Computed values

Within r2SCAN, TiV$_{2}$W$_{5}$ [I4/mmm] is found to have a color coordinate L* of 80, a CIELAB a* of 1, a b* coordinate in CIELAB colour space of 2 and a metric chroma C*$_{ab}$ of 2.
Fe$_{3}$OF$_{5}$ [Pm] was studied in r2SCAN+U, where its Weiss constant θ equals -477 K.